Relaxed structures from a DFT study of Ga on Si's site near the interface of SiO2 on the polar faces of Al0.25Ga0.75N

They can include metastable forms and reference structures, such as a clean host or a free molecule. Learned potentials proposed many of the starting structures, and made any amorphous part.

A periodic cell (Al20Ga60H6N75O73Si32, charge +1), relaxed in r2SCAN:
266
Lattice="11.4786 0 0 -0.4415 11.4701 0 0.8757 -0.6175 24.9292" pbc="T T T"
N 2.215 8.835 0.41
N 8.369 7.206 0.534
N 0.063 6.45 0.648
N 4.531 11.061 0.642
N 9.304 4.161 0.66
N 6.152 4.871 0.734
N 3.207 5.698 0.719
N 5.311 7.921 0.698
N 1.783 0.391 0.836
N 0.948 3.384 0.831
N 10.67 9.563 0.808
N 7.676 10.333 0.8
N 10.283 1.126 0.908
N 7.14 1.893 0.86
N 4.046 2.682 0.957
Ga 1.825 7.015 1.241
Ga 10.204 7.71 1.222
Ga 3.99 9.273 1.248
Ga 3.635 0.85 1.343
Ga 11.066 4.701 1.306
Ga 7.938 5.401 1.261
Ga 7.109 8.529 1.337
Al 0.965 10.045 1.282
Ga 6.724 0.095 1.402
Al 0.5 1.65 1.445
Ga 8.932 2.397 1.395
Ga 2.693 3.963 1.437
Al 4.931 6.151 1.382
Al 9.394 10.85 1.411
Ga 5.826 3.158 1.511
N 7.961 5.45 3.236
N 1.902 7.014 3.229
N 10.205 7.723 3.193
N 4.032 9.227 3.225
N 1.031 9.982 3.185
N 6.705 0.094 3.319
N 3.649 0.854 3.29
N 0.557 1.644 3.303
N 8.905 2.411 3.333
N 11.101 4.694 3.254
N 4.938 6.215 3.275
N 7.081 8.495 3.263
N 9.369 10.793 3.282
N 5.838 3.206 3.411
N 2.737 3.997 3.359
Ga 1.871 0.328 3.882
Ga 10.252 1.126 3.914
Ga 0.958 3.441 3.938
Ga 9.329 4.215 3.916
Al 6.251 4.977 3.928
Al 3.192 5.75 3.905
Ga 0.097 6.482 3.861
Ga 8.447 7.223 3.883
Al 5.352 7.984 3.875
Al 2.307 8.756 3.879
Ga 10.708 9.503 3.851
Ga 7.598 10.277 3.926
Ga 4.501 11.022 3.93
Ga 7.148 1.887 3.977
Ga 4.052 2.66 3.954
N 1.884 0.346 5.819
N 10.264 1.125 5.842
N 6.273 4.979 5.816
N 3.181 5.763 5.803
N 0.138 6.458 5.83
N 8.47 7.25 5.828
N 5.361 8.03 5.777
N 2.351 8.743 5.797
N 10.721 9.521 5.793
N 7.142 1.853 5.9
N 4.065 2.66 5.882
N 0.945 3.457 5.865
N 9.394 4.225 5.858
N 7.572 10.318 5.865
N 4.547 11.016 5.883
Al 11.134 4.708 6.447
Al 1.879 6.988 6.417
Ga 10.252 7.745 6.438
Al 4.09 9.26 6.448
Ga 1.005 10.032 6.443
Ga 9.381 10.795 6.431
Al 6.721 0.101 6.476
Ga 3.65 0.855 6.473
Ga 0.56 1.638 6.455
Ga 8.933 2.412 6.455
Ga 5.848 3.197 6.5
Ga 2.734 3.969 6.459
Ga 8.031 5.469 6.514
Ga 4.96 6.25 6.51
Ga 7.129 8.512 6.487
N 11.152 4.686 8.328
N 1.902 6.972 8.315
N 6.736 0.128 8.361
N 3.642 0.905 8.424
N 0.612 1.601 8.39
N 8.945 2.405 8.371
N 5.833 3.238 8.45
N 2.789 3.932 8.394
N 10.241 7.772 8.377
N 7.109 8.493 8.441
N 4.144 9.24 8.357
N 1.031 10.096 8.41
N 9.402 10.792 8.357
N 8.004 5.451 8.462
N 5.031 6.251 8.5
Ga 0.091 6.481 8.937
Ga 2.354 8.761 8.916
Al 1.918 0.389 8.988
Ga 10.277 1.122 8.962
Ga 7.18 1.926 9.035
Al 4.094 2.691 8.964
Ga 1.006 3.415 9.023
Ga 9.389 4.183 9.025
Ga 3.244 5.699 9.046
Ga 10.717 9.54 9.024
Ga 7.627 10.298 8.983
Ga 4.545 11.058 8.996
Al 6.298 4.956 9.149
Ga 8.484 7.245 9.093
Al 5.405 8.019 9.134
N 4.082 2.719 10.816
N 1.953 0.399 10.93
N 10.296 1.144 10.863
N 9.427 4.125 10.938
N 0.137 6.515 10.852
N 2.344 8.71 10.879
N 7.68 10.314 10.891
N 7.25 1.937 10.981
N 0.996 3.341 10.96
N 3.19 5.739 11.038
N 8.523 7.251 11.027
N 10.764 9.581 11.009
N 4.545 11.049 10.965
N 6.316 4.936 11.109
N 5.357 8.097 11.099
Al 1.853 6.966 11.229
Ga 3.76 0.964 11.417
Ga 1.09 10.066 11.369
Ga 6.79 0.136 11.515
Al 0.547 1.584 11.518
Ga 11.196 4.695 11.512
Ga 9.415 10.862 11.516
Al 9.017 2.388 11.56
Ga 5.817 3.09 11.648
Al 3.99 9.357 11.633
Ga 2.742 3.899 11.685
Ga 8.164 5.428 11.691
Ga 10.302 7.75 11.732
Ga 7.223 8.56 11.661
Ga 4.984 6.245 11.774
O 5.166 2.096 13.15
O 3.084 9.787 13.114
O 11.795 1.069 13.157
O 9.342 2.169 13.25
H 2.799 3.752 13.202
O 11.486 5.177 13.237
H 10.551 7.894 13.237
O 7.014 -0.069 13.278
O 8.802 5.372 13.386
O 7.647 8.94 13.408
O 5.074 6.17 13.593
O 9.211 11.079 13.614
Si 10.379 1.146 13.93
Si 7.65 10.441 13.972
Si 10.195 5.276 14.19
Si 3.308 9.355 14.668
Si 5.354 2.312 14.76
O 3.335 7.751 14.755
O 6.564 3.425 14.872
Si 4.254 6.424 14.956
O 4.747 9.94 15.053
O 10.253 3.994 15.173
O 3.152 5.25 15.184
O 10.293 6.542 15.235
O 3.928 2.773 15.4
O 10.714 1.481 15.479
O 7.26 10.588 15.535
O 5.762 0.999 15.626
O 1.285 3.242 15.618
O 2.117 9.889 15.631
Si 2.787 3.828 15.865
Si 5.703 10.923 15.89
Si 11.197 2.978 15.973
O 7.972 5.595 15.986
Si 7.297 4.093 16.159
O 5.238 6.633 16.267
Si 9.165 6.692 16.366
O 8.92 8.31 16.564
O 11.183 9.784 16.591
O 8.278 3.009 16.856
Si 1.277 9.648 16.989
O 6.07 4.337 17.199
O 2.794 4.111 17.444
Si 9.786 9.436 17.364
O 5.451 10.474 17.421
O 10.803 3.153 17.55
Si 5.745 5.867 17.624
O 1.667 8.117 17.563
O 8.922 10.771 17.706
O 9.648 6.241 17.855
Si 9.281 3.02 18.141
O 1.733 10.692 18.143
O 7.064 6.364 18.468
O 4.503 5.81 18.652
Si 3.463 4.579 18.817
O 10.292 8.915 18.825
Si 5.439 10.928 18.944
O 9.234 1.639 18.971
Si 8.537 5.834 18.976
O 1.726 8.194 19.044
Si 8.9 0.07 19.071
O 4.871 0.705 19.102
O 8.749 4.222 19.121
O 7.333 -0.057 19.385
O 4.217 3.278 19.383
Si 2.08 -0.315 19.693
O 2.41 1.281 19.728
Ga 1.369 6.539 19.662
O 2.324 5.088 19.822
Si 3.952 1.79 19.862
O 4.989 9.677 19.925
Si 10.406 9.752 20.215
O 11.701 10.714 20.299
O 9.174 10.793 20.324
O 8.833 6.586 20.377
O 11.441 6.211 20.647
O 2.715 10.556 20.764
Si 10.169 6.977 21.208
Si 4.066 9.852 21.233
O 10.393 8.583 21.323
O 4.432 1.841 21.404
O 5.43 -0.501 22.183
O 3.675 8.621 22.206
Si 5.124 1.132 22.616
O 10 6.407 22.737
O 1.572 7.277 23.138
O 6.024 8.62 23.201
O 6.42 1.743 23.32
O 5.227 3.994 23.309
O 8.662 4.027 23.334
O 11.403 4.221 23.265
O 2.665 4.643 23.35
O 10.079 1.885 23.376
O 7.303 6.235 23.436
O 8.086 -0.577 23.47
O 1.443 0.86 23.465
O 4.629 6.504 23.491
O 8.619 8.347 23.493
Si 2.668 8.37 23.501
Ga 1.1 5.548 23.611
O 2.009 9.876 23.551
O 10.236 10.35 23.577
O 3.991 0.734 23.724
Ga 6.941 3.624 23.733
Ga 5.956 10.324 23.712
Si 10.108 3.438 23.768
Si 8.827 6.775 23.753
Ga 11.184 0.588 23.861
Si 4.118 4.993 23.855
Si 6.046 7.197 23.859
Si 2.608 -0.056 24.019
Si 8.765 9.865 23.954
H 1.865 2.77 24.735
H 11.491 9.031 24.715
H 7.986 1.236 24.765
H 4.978 2.119 24.875

A periodic cell (Al20Ga60H6N75O73Si32, charge +2, net moment 1 μB), relaxed in r2SCAN:
266
Lattice="11.4786 0 0 -0.4415 11.4701 0 0.8757 -0.6175 24.9292" pbc="T T T"
N 2.212 8.836 0.41
N 8.368 7.21 0.534
N 4.528 11.064 0.645
N 9.303 4.164 0.659
N 6.15 4.873 0.733
N 3.205 5.699 0.719
N 0.062 6.452 0.656
N 5.309 7.924 0.697
N 1.782 0.394 0.831
N 0.945 3.385 0.831
N 10.669 9.566 0.807
N 7.674 10.334 0.796
N 10.28 1.128 0.907
N 7.138 1.896 0.859
N 4.044 2.683 0.957
Ga 1.825 7.017 1.243
Ga 10.202 7.714 1.222
Ga 3.987 9.275 1.247
Ga 3.632 0.853 1.344
Ga 11.063 4.701 1.309
Ga 7.935 5.402 1.259
Ga 7.106 8.533 1.336
Al 0.963 10.048 1.281
Ga 6.723 0.098 1.402
Al 0.498 1.652 1.444
Ga 8.929 2.4 1.393
Ga 2.69 3.964 1.437
Al 4.929 6.153 1.381
Al 9.391 10.852 1.41
Ga 5.823 3.16 1.509
N 7.957 5.452 3.235
N 1.899 7.016 3.231
N 10.202 7.726 3.194
N 4.028 9.229 3.226
N 1.027 9.985 3.185
N 6.701 0.096 3.32
N 3.645 0.856 3.291
N 0.553 1.646 3.304
N 8.9 2.414 3.332
N 11.097 4.696 3.258
N 4.934 6.217 3.274
N 7.077 8.498 3.263
N 9.364 10.796 3.282
N 5.834 3.208 3.41
N 2.733 3.999 3.36
Ga 10.704 9.506 3.847
Ga 1.867 0.33 3.88
Ga 10.247 1.13 3.91
Ga 0.954 3.443 3.936
Ga 9.324 4.218 3.914
Al 6.247 4.978 3.925
Al 3.189 5.751 3.903
Ga 0.093 6.484 3.858
Ga 8.443 7.225 3.879
Al 5.348 7.986 3.872
Al 2.303 8.758 3.877
Ga 7.593 10.279 3.922
Ga 4.496 11.024 3.926
Ga 7.144 1.89 3.974
Ga 4.048 2.662 3.951
N 1.878 0.349 5.821
N 10.256 1.129 5.842
N 6.268 4.98 5.816
N 3.176 5.765 5.804
N 0.133 6.461 5.831
N 8.464 7.251 5.827
N 5.355 8.031 5.776
N 2.345 8.745 5.798
N 10.714 9.523 5.793
N 7.136 1.857 5.901
N 4.059 2.662 5.883
N 0.94 3.46 5.867
N 9.388 4.227 5.86
N 7.565 10.32 5.864
N 4.541 11.018 5.883
Ga 0.552 1.642 6.448
Al 11.127 4.712 6.443
Al 1.874 6.99 6.414
Ga 10.246 7.746 6.429
Al 4.085 9.261 6.441
Ga 0.999 10.033 6.436
Ga 9.373 10.799 6.423
Al 6.714 0.104 6.471
Ga 3.645 0.858 6.469
Ga 8.925 2.417 6.452
Ga 5.842 3.198 6.497
Ga 2.729 3.97 6.456
Ga 8.024 5.471 6.508
Ga 4.955 6.251 6.504
Ga 7.123 8.514 6.479
N 11.144 4.688 8.33
N 1.897 6.973 8.318
N 6.729 0.13 8.359
N 3.635 0.907 8.425
N 0.601 1.606 8.387
N 8.936 2.409 8.375
N 2.784 3.933 8.396
N 10.232 7.771 8.373
N 7.106 8.494 8.437
N 4.139 9.24 8.354
N 1.021 10.096 8.409
N 9.392 10.798 8.353
N 5.827 3.238 8.452
N 7.996 5.451 8.463
N 5.026 6.25 8.5
Ga 0.086 6.484 8.931
Ga 2.35 8.763 8.909
Al 1.906 0.392 8.971
Ga 10.269 1.126 8.957
Ga 7.171 1.926 9.035
Al 4.088 2.692 8.963
Ga 1.002 3.417 9.016
Ga 9.382 4.188 9.021
Ga 3.24 5.699 9.042
Ga 10.703 9.541 9.006
Ga 7.618 10.3 8.975
Ga 4.538 11.056 8.986
Al 6.29 4.954 9.147
Ga 8.478 7.247 9.084
Al 5.401 8.017 9.124
N 4.075 2.716 10.823
N 0.131 6.52 10.849
N 1.932 0.399 10.916
N 10.286 1.15 10.862
N 9.425 4.127 10.945
N 2.337 8.718 10.879
N 7.669 10.315 10.885
N 7.241 1.936 10.984
N 0.99 3.345 10.956
N 3.185 5.74 11.04
N 8.517 7.249 11.024
N 10.742 9.579 10.993
N 4.534 11.046 10.96
N 6.31 4.934 11.117
N 5.356 8.095 11.088
Al 1.85 6.972 11.22
Ga 1.064 10.065 11.323
Ga 3.736 0.952 11.378
Ga 6.773 0.135 11.514
Al 0.537 1.589 11.514
Ga 11.198 4.702 11.508
Ga 9.402 10.866 11.507
Al 9.003 2.387 11.568
Al 3.992 9.35 11.629
Ga 5.808 3.086 11.664
Ga 2.736 3.901 11.687
Ga 8.147 5.438 11.691
Ga 10.294 7.755 11.724
Ga 7.212 8.562 11.653
Ga 4.976 6.253 11.77
O 3.145 9.736 13.139
O 11.794 1.084 13.156
O 5.185 2.119 13.18
H 2.782 3.747 13.206
O 11.489 5.186 13.234
H 10.543 7.897 13.23
O 7.001 -0.088 13.275
O 9.338 2.179 13.258
O 8.816 5.358 13.384
O 7.658 8.935 13.397
O 5.069 6.237 13.591
O 9.212 11.086 13.6
Si 10.378 1.153 13.928
Si 7.657 10.437 13.96
Si 10.211 5.28 14.202
Si 3.34 9.346 14.695
Si 5.379 2.314 14.788
O 6.583 3.434 14.899
O 3.329 7.75 14.869
Si 4.267 6.426 14.972
O 4.754 9.946 15.123
O 10.281 4.005 15.187
O 3.181 5.232 15.165
O 10.294 6.557 15.233
O 10.72 1.483 15.48
O 3.956 2.764 15.454
O 7.293 10.585 15.526
O 1.308 3.228 15.629
O 2.111 9.903 15.623
O 5.802 1 15.651
Si 2.806 3.826 15.872
Si 5.747 10.926 15.918
Si 11.217 2.973 15.98
O 7.995 5.591 15.995
Si 7.322 4.087 16.183
O 5.262 6.612 16.277
Si 9.174 6.698 16.376
O 8.916 8.315 16.579
O 11.136 9.837 16.566
O 8.311 3.006 16.872
Si 1.223 9.715 16.938
O 6.106 4.331 17.236
O 2.78 4.173 17.446
Si 9.751 9.46 17.376
O 1.464 8.066 17.479
O 5.557 10.462 17.453
O 10.832 3.151 17.561
Si 5.774 5.863 17.638
O 8.88 10.778 17.742
O 9.675 6.255 17.862
Si 9.31 3.024 18.158
O 1.736 10.621 18.16
O 7.091 6.379 18.467
O 4.531 5.806 18.67
Si 3.513 4.556 18.813
O 10.325 8.948 18.816
O 1.655 8.032 18.855
O 9.264 1.649 18.998
Si 8.558 5.844 18.982
Si 5.478 10.912 18.974
Si 8.899 0.089 19.117
O 4.868 0.657 19.081
O 8.783 4.235 19.128
O 4.262 3.234 19.315
O 7.339 -0.017 19.464
Ga 1.332 6.37 19.634
Si 2.096 -0.323 19.702
O 2.43 1.267 19.704
Si 3.98 1.763 19.84
O 2.396 5.027 19.875
O 5.021 9.656 19.943
Si 10.419 9.763 20.227
O 11.717 10.718 20.306
O 8.835 6.61 20.378
O 9.188 10.796 20.351
O 11.418 6.189 20.634
O 2.733 10.515 20.736
Si 10.164 6.983 21.221
Si 4.089 9.837 21.248
O 10.429 8.579 21.315
O 4.453 1.834 21.379
O 5.425 -0.501 22.19
O 3.677 8.604 22.204
Si 5.126 1.139 22.614
O 10.002 6.409 22.738
O 1.567 7.277 23.138
O 6.023 8.624 23.2
O 6.423 1.745 23.316
O 5.226 3.993 23.304
O 8.663 4.035 23.333
O 11.401 4.231 23.261
O 2.665 4.644 23.346
O 10.079 1.891 23.371
O 7.303 6.241 23.434
O 8.086 -0.575 23.464
O 1.438 0.856 23.456
O 4.63 6.504 23.49
O 8.626 8.35 23.482
Si 2.668 8.368 23.504
O 2.025 9.881 23.539
Ga 1.104 5.548 23.629
O 10.235 10.353 23.569
O 3.982 0.754 23.711
Ga 6.942 3.629 23.732
Ga 5.96 10.327 23.721
Si 10.109 3.443 23.767
Si 8.825 6.779 23.756
Ga 11.18 0.592 23.861
Si 4.119 4.993 23.855
Si 6.044 7.2 23.859
Si 2.607 -0.052 24.015
Si 8.764 9.868 23.95
H 1.862 2.772 24.735
H 11.488 9.034 24.714
H 7.984 1.238 24.763
H 4.973 2.12 24.875

A periodic cell (Al20Ga60H6N75O73Si32, net moment 1 μB), relaxed in r2SCAN:
266
Lattice="11.4786 0 0 -0.4415 11.4701 0 0.8757 -0.6175 24.9292" pbc="T T T"
N 2.307 8.844 0.443
N 8.485 7.184 0.518
N 4.636 11.068 0.609
N 9.408 4.16 0.693
N 3.295 5.718 0.737
N 0.159 6.451 0.7
N 5.417 7.936 0.707
N 6.244 4.897 0.762
N 10.769 9.568 0.845
N 1.887 0.408 0.864
N 10.383 1.133 0.931
N 7.235 1.908 0.878
N 1.042 3.396 0.852
N 7.795 10.33 0.856
N 4.142 2.703 0.97
Ga 10.296 7.717 1.235
Ga 4.096 9.305 1.23
Ga 3.752 0.854 1.315
Ga 11.161 4.705 1.336
Ga 8.036 5.407 1.267
Ga 1.92 7.037 1.264
Ga 7.219 8.524 1.324
Al 1.065 10.064 1.291
Ga 6.807 0.092 1.366
Ga 9.026 2.395 1.409
Ga 2.791 3.977 1.441
Al 5.022 6.175 1.39
Al 9.498 10.858 1.442
Al 0.603 1.657 1.455
Ga 5.921 3.174 1.512
N 10.288 7.733 3.217
N 4.12 9.238 3.232
N 1.117 9.993 3.206
N 6.792 0.1 3.315
N 3.74 0.865 3.29
N 0.643 1.654 3.321
N 11.185 4.701 3.286
N 8.049 5.459 3.255
N 5.02 6.228 3.29
N 1.984 7.025 3.258
N 7.172 8.496 3.271
N 9.462 10.804 3.316
N 8.992 2.415 3.355
N 5.925 3.216 3.424
N 2.821 4.007 3.373
Ga 1.965 0.339 3.881
Ga 10.342 1.134 3.932
Ga 1.043 3.446 3.95
Ga 9.409 4.221 3.928
Al 6.334 4.987 3.929
Al 3.275 5.761 3.912
Ga 0.178 6.493 3.875
Ga 8.53 7.233 3.898
Al 5.438 7.999 3.874
Al 2.397 8.771 3.888
Ga 10.798 9.511 3.867
Ga 7.679 10.285 3.924
Ga 4.589 11.033 3.923
Ga 7.229 1.886 3.975
Ga 4.137 2.664 3.951
N 1.96 0.356 5.827
N 6.347 4.99 5.825
N 3.253 5.773 5.816
N 5.436 8.042 5.786
N 2.425 8.755 5.815
N 10.798 9.528 5.816
N 10.343 1.128 5.869
N 7.216 1.856 5.912
N 4.137 2.666 5.892
N 1.014 3.46 5.883
N 9.464 4.231 5.878
N 0.207 6.467 5.853
N 8.546 7.261 5.854
N 7.647 10.325 5.881
N 4.622 11.024 5.89
Al 1.948 7 6.423
Al 6.79 0.103 6.486
Ga 3.722 0.857 6.481
Ga 0.64 1.638 6.476
Ga 9.007 2.415 6.46
Ga 5.921 3.203 6.493
Ga 2.802 3.975 6.456
Al 11.205 4.714 6.457
Ga 8.103 5.479 6.521
Ga 5.032 6.263 6.506
Ga 10.327 7.759 6.461
Ga 7.199 8.522 6.5
Al 4.164 9.272 6.454
Ga 1.079 10.048 6.459
Ga 9.456 10.796 6.452
N 11.211 4.689 8.344
N 1.956 6.98 8.325
N 6.793 0.125 8.381
N 3.703 0.906 8.436
N 0.681 1.597 8.421
N 9.011 2.405 8.381
N 5.896 3.247 8.45
N 2.839 3.939 8.393
N 10.307 7.792 8.411
N 4.208 9.25 8.368
N 1.097 10.115 8.426
N 9.471 10.787 8.389
N 8.065 5.462 8.478
N 5.09 6.265 8.502
N 7.164 8.499 8.466
Al 4.146 2.696 8.942
Ga 0.148 6.485 8.946
Ga 2.41 8.779 8.917
Ga 10.342 1.12 8.98
Ga 7.242 1.927 9.022
Ga 1.062 3.411 9.036
Ga 9.446 4.186 9.025
Ga 3.302 5.706 9.03
Ga 7.692 10.301 9.004
Ga 4.593 11.062 9.025
Al 1.991 0.39 9.05
Al 6.349 4.972 9.14
Ga 8.546 7.261 9.106
Ga 10.809 9.558 9.08
Al 5.453 8.028 9.153
N 4.117 2.753 10.781
N 10.34 1.139 10.884
N 9.472 4.124 10.942
N 0.185 6.513 10.871
N 2.397 8.707 10.852
N 7.734 10.311 10.92
N 2.032 0.413 11.001
N 7.298 1.937 10.97
N 1.026 3.333 10.984
N 3.234 5.747 11.015
N 8.572 7.264 11.048
N 4.575 11.046 11.008
N 6.349 4.958 11.111
N 5.381 8.1 11.143
N 10.865 9.6 11.082
Al 1.907 6.978 11.191
Ga 6.831 0.135 11.52
Ga 3.85 1.022 11.514
Ga 11.238 4.697 11.528
Al 0.59 1.562 11.565
Al 9.058 2.385 11.566
Ga 5.861 3.101 11.57
Ga 2.784 3.92 11.648
Ga 1.219 10.075 11.565
Ga 9.47 10.853 11.553
Ga 8.195 5.436 11.667
Ga 7.253 8.563 11.685
Al 3.986 9.36 11.654
Ga 4.998 6.245 11.81
Ga 10.364 7.764 11.751
O 5.145 1.954 12.996
O 2.774 9.771 13.087
O 11.764 0.991 13.186
H 2.822 3.837 13.171
O 7.001 -0.052 13.287
O 9.348 2.148 13.257
O 11.451 5.173 13.263
H 10.563 7.875 13.266
O 8.769 5.285 13.375
O 7.585 8.928 13.451
O 4.951 6.109 13.636
O 9.147 11.053 13.72
Si 10.346 1.104 13.967
Si 7.562 10.424 14.035
Si 10.155 5.258 14.207
Si 5.263 2.265 14.608
O 6.442 3.408 14.735
O 3.221 7.729 14.708
Si 3.057 9.331 14.675
O 4.492 10.014 14.909
O 3.765 2.715 15.018
Si 4.125 6.396 14.997
O 10.22 4 15.206
O 10.16 6.556 15.206
O 3.034 5.223 15.302
O 5.644 1.017 15.548
O 10.671 1.468 15.505
O 6.998 10.505 15.558
O 1.212 3.233 15.7
O 1.911 9.78 15.717
Si 2.762 3.706 15.815
O 7.813 5.592 15.867
Si 5.445 10.921 15.852
Si 11.125 2.962 16.023
Si 7.17 4.079 16.041
O 5.074 6.619 16.329
Si 8.989 6.678 16.304
O 8.688 8.28 16.509
O 10.928 9.752 16.568
O 8.18 3.014 16.727
O 5.957 4.283 17.091
Si 0.999 9.539 17.06
O 3.172 3.581 17.349
Si 9.522 9.422 17.328
O 4.976 10.573 17.349
O 10.664 3.096 17.577
Si 5.585 5.76 17.646
O 8.637 10.753 17.626
O 1.198 8.072 17.702
O 9.469 6.199 17.775
Si 9.108 2.985 18.072
O 1.408 10.671 18.173
O 6.909 6.277 18.477
Si 3.155 4.489 18.681
O 4.369 5.58 18.673
O 1.765 5.25 18.794
O 9.971 8.928 18.811
Si 5.45 -0.442 18.901
O 8.967 1.602 18.874
Si 8.413 5.785 18.942
Si 8.534 0.059 18.961
O 4.504 0.856 19.11
O 8.581 4.17 19.058
O 6.957 0.01 19.176
Ga 1.334 6.949 19.162
Si 1.714 -0.376 19.744
O 3.475 3.388 19.809
O 4.59 9.736 19.803
O 2.839 7.757 19.894
O 2.136 1.156 20.034
Si 3.627 1.822 20.09
Si 9.998 9.809 20.186
O 11.246 10.826 20.235
O 8.827 6.493 20.326
O 8.71 10.772 20.254
O 11.527 6.726 20.407
Si 3.374 9.076 20.652
O 2.211 10.191 20.698
Si 10.149 7.072 21.092
O 10.007 8.681 21.319
O 4.396 1.872 21.505
O 5.783 -0.284 22.127
O 3.659 8.594 22.191
Si 5.279 1.154 22.615
O 10.062 6.438 22.619
O 6.114 8.634 23.184
O 5.339 4.151 23.268
O 11.487 4.264 23.29
O 1.56 7.326 23.253
O 6.487 1.923 23.383
O 10.204 1.905 23.397
O 8.78 4.089 23.395
O 2.746 4.699 23.362
O 7.379 6.241 23.43
O 1.562 0.872 23.499
Si 2.724 8.375 23.531
O 8.22 -0.56 23.576
O 4.676 6.592 23.551
O 8.696 8.329 23.593
O 2.084 9.881 23.618
O 10.354 10.333 23.624
Ga 6.038 10.372 23.564
Ga 7.024 3.713 23.74
Ga 1.179 5.581 23.657
Si 8.931 6.744 23.715
O 4.148 0.691 23.762
Si 10.212 3.455 23.801
Ga 11.295 0.583 23.875
Si 4.198 5.061 23.864
Si 6.137 7.231 23.861
Si 2.744 -0.045 24.034
Si 8.877 9.855 24.009
H 8.07 1.264 24.782
H 1.952 2.777 24.756
H 11.588 9.04 24.752
H 5.101 2.134 24.885
